Calculated properties

## TlNpS2F [P21/m]
r2SCAN+rVV10 results
computed band gap: 1.0 eV